{"compound": "gas-phase ion-pair formation e⁻ + WCl5(py) → WCl5⁻ + pyridine⁺ + e⁻", "system": "py: pyridine", "method": "ωB97M-V//ωB97X-D3(BJ)", "remark": "not checked against measurements", "thermochemical threshold at 0 K [eV]": 6.86}
{"compound": "the gas-phase dissociative electron attachment e⁻ + WCl5(NiPr2) → WCl4(NiPr2) + Cl⁻", "method": "B2GP-PLYP-D3(BJ)//ωB97X-D3(BJ)", "remark": "not checked against measurements", "thermochemical threshold at 0 K [eV]": -1.39}
{"compound": "the gas-phase dissociative electron attachment e⁻ + Te(OiPr)2 → Te(OiPr) + OiPr⁻", "method": "PBE0-D3(BJ)//ωB97X-D3(BJ)", "remark": "not checked against measurements", "thermochemical threshold at 0 K [eV]": 0.69}
{"compound": "gas-phase dissociative ionization e⁻ + CuH(vtms) → Cu(vtms)⁺ (rearranged) + H + 2 e⁻", "system": "vtms: vinyltrimethylsilane", "method": "CCSD(T)//ωB97X-D3(BJ)", "remark": "not checked against measurements", "thermochemical threshold at 0 K [eV]": 8.97}